DFT results

## dried non-crystalline SiO<sub>2</sub> featuring exposed, strained Si sites and free OH groups at an areal density of 1.4 nm⁻², HfCl4 adsorbed on a full inhibitor layer of butanethiol (bound by BuSH → C4H9S* + H*; 0.7 per nm²), 1.45 nm² cell
HSE06-D3(BJ)//r2SCAN+rVV10 results
remark: not checked against measurements; one patch of a glass that a learned potential made; the slab has a lower form
energy of molecular adsorption, with negative values meaning bound: -1.12 eV

## NH<sub>2</sub>/NH-terminated amorphous Si<sub>3</sub>N<sub>4</sub> (4.3 NH<sub>2</sub>/nm², 4.3 NH/nm²), tetrakis(dimethylamido)hafnium adsorbed on a full inhibitor layer of trichloro(propyl)silane (bound by Si(nPr)Cl3 + H* → SiC3H7Cl2* + HCl; 2.6 per nm²), less one molecule per cell,, 1.16 nm² cell
optB88-vdW//r2SCAN+rVV10 results
remark: not checked against measurements; a better pose may have been missed; one patch of a glass that a learned potential made; the slab has a lower form
energy of molecular adsorption, with negative values meaning bound: -0.87 eV

## clean Cu(111) surface, bis(cyclopentadienyl)ruthenium adsorbed on a full inhibitor layer of pyridine (bound by pyridine → C5H4N* + ½ H2; 4.7 per nm²), 1.48 nm² cell
optB88-vdW//r2SCAN+rVV10 results
remark: not checked against measurements
energy of molecular adsorption, with negative values meaning bound: -0.71 eV

## clean Ru(0001) surface, HfCl4 adsorbed on a full inhibitor layer of diethyl sulfide (bound by Et2S → C2H5S* + C2H5*; 2.5 per nm²), 1.57 nm² cell
r2SCAN+rVV10 results
remark: not checked against measurements; the inhibitors move aside, over an unknown barrier
energy of molecular adsorption, with negative values meaning bound: -1.71 eV

## bare W(110), (ethylcyclopentadienyl)(pyrrolyl)ruthenium adsorbed, 1.13 nm² cell
optB88-vdW//r2SCAN+rVV10 results
remark: not checked against measurements; crowded by its periodic images; the adsorbed molecule has a nearly broken bond
energy of molecular adsorption, with negative values meaning bound: -4.86 eV

## amorphous Si<sub>2</sub>N<sub>2</sub>O (1.7 NH<sub>2</sub>/nm², 3.4 OH/nm², 3.4 NH/nm²), tricarbonyl(trimethylenemethane)ruthenium adsorbed on a full inhibitor layer of (dimethylamino)trimethylsilane (bound by SiMe3(NMe2) + H* → SiC3H9* + C2H7N; 2.5 per nm²), less one molecule per cell,, 1.18 nm² cell
rev-vdW-DF2//r2SCAN+rVV10 results
remark: not checked against measurements; one patch of a glass that a learned potential made; the slab has a lower form
energy of molecular adsorption, with negative values meaning bound: -0.49 eV

## amorphous HfO2 with 6.7 OH per nm², carrying the product of O-H* + MoO2Cl2 → O-MoO2Cl* + HCl, H2 adsorbed, 1.19 nm² cell
HSE06-D3(BJ)//r2SCAN+rVV10 results
remark: not checked against measurements; one patch of a glass that a learned potential made
energy of molecular adsorption, with negative values meaning bound: -0.14 eV

## monoclinic ZrO<sub>2</sub>(-111), hydroxylated (4.5 bridging OH per nm²), tetrakis(dimethylamido)zirconium adsorbed on a full inhibitor layer of (dimethylamino)trimethylsilane (bound by SiMe3(NMe2) + H* → SiC3H9* + C2H7N; 3.0 per nm²), 1.33 nm² cell
r2SCAN+rVV10 results
remark: not checked against measurements
energy of molecular adsorption, with negative values meaning bound: -0.71 eV

## NH<sub>2</sub>/NH<sub>3</sub>-terminated AlN(0001), with NH<sub>2</sub> on 3/4 and NH<sub>3</sub> on 1/4 of the topmost Al atoms, Mo(C6H6)2 adsorbed, 1.00 nm² cell
rev-vdW-DF2//r2SCAN+rVV10 results
remark: not checked against measurements; a structure isn't fully relaxed; the polar slab has an unscreened field
energy of molecular adsorption, with negative values meaning bound: -0.52 eV

## a-Al<sub>2</sub>O<sub>3</sub> (7.2 OH/nm²), Mo(C6H6)2 adsorbed, 1.11 nm² cell
rev-vdW-DF2//r2SCAN+rVV10 results
remark: not checked against measurements; a structure isn't fully relaxed; one patch of a glass that a learned potential made; the slab has a lower form
energy of molecular adsorption, with negative values meaning bound: -0.80 eV

## clean (100) surface of TiN, bis(cyclopentadienyl)dihydridomolybdenum adsorbed on a full inhibitor layer of bis(dimethylamino)dimethylsilane (bound by SiMe2(NMe2)2 → SiC4H12N* + C2H6N*; 1.1 per nm²), 1.78 nm² cell
optB88-vdW//r2SCAN+rVV10 results
remark: not checked against measurements; its electronic state is in doubt
energy of molecular adsorption, with negative values meaning bound: -0.81 eV

## Si(100)-(2×1):H with one H per dimer atom, SnCl4 adsorbed, 1.18 nm² cell
r2SCAN+rVV10 results
remark: not checked against measurements
energy of molecular adsorption, with negative values meaning bound: -0.38 eV

## Cu<sub>2</sub>O(100) with 5.6×10¹⁴ cm⁻² bridging OH (copper native oxide model), MoCl5 adsorbed on a full inhibitor layer of ethanol (bound by EtOH + OH* → C2H5O* + H2O; 5.6 per nm²), 1.43 nm² cell
rev-vdW-DF2//r2SCAN+rVV10 results
remark: not checked against measurements; the adsorbed precursor is ionized, so this holds only at about one per cell
energy of molecular adsorption, with negative values meaning bound: -0.85 eV

## θ-TaN(0001), with a full layer of NH in the places of the next N, HfCl4 adsorbed, 0.89 nm² cell
r2SCAN+rVV10 results
remark: not checked against measurements; its electronic state is in doubt
energy of molecular adsorption, with negative values meaning bound: -1.53 eV

## clean Mo(110) surface, bis(ethylbenzene)molybdenum adsorbed on a full inhibitor layer of 3-hexyne (bound by hexyne → C6H9* + ½ H2; 3.3 per nm²), 1.54 nm² cell
optB88-vdW//r2SCAN+rVV10 results
remark: not checked against measurements; a structure isn't fully relaxed
energy of molecular adsorption, with negative values meaning bound: -1.02 eV

## Si<sub>0.5</sub>Ge<sub>0.5</sub>(100)-p(2×2) (bare surface, buckled dimers), SiHCl3 adsorbed, 1.22 nm² cell
HSE06-D3(BJ)//r2SCAN+rVV10 results
remark: not checked against measurements; one random arrangement of the alloy
energy of molecular adsorption, with negative values meaning bound: -0.67 eV

## a-TiO<sub>2</sub> (4.1 OH/nm²), HfI4 adsorbed, 1.46 nm² cell
rev-vdW-DF2//r2SCAN+rVV10 results
remark: not checked against measurements; one patch of a glass that a learned potential made
energy of molecular adsorption, with negative values meaning bound: -1.84 eV

## native-oxide model for ruthenium consisting of a disordered RuO<sub>2</sub> layer on Ru(0001) with 3.8 OH per square nanometre, HfCl4 adsorbed, 1.57 nm² cell
RPBE//r2SCAN+rVV10 results
remark: not checked against measurements; includes a change of the surface's moments; its electronic state is in doubt; one patch of a glass that a learned potential made
energy of molecular adsorption, with negative values meaning bound: -0.05 eV

## clean Co(0001) surface, tetrakis(dimethylamido)molybdenum adsorbed, 0.84 nm² cell
rev-vdW-DF2//r2SCAN+rVV10 results
remark: this method missed its lab check on desorption; crowded by its periodic images
energy of molecular adsorption, with negative values meaning bound: -2.51 eV

## clean TiSi<sub>2</sub>(001) with the C54 structure, tetrakis(dimethylamido)hafnium adsorbed on a full inhibitor layer of 3-hexyne (bound by hexyne → C6H9* + H*; 2.6 per nm²), less one molecule per cell,, 1.57 nm² cell
r2SCAN+rVV10 results
remark: not checked against measurements; the slab has a lower form
energy of molecular adsorption, with negative values meaning bound: -1.93 eV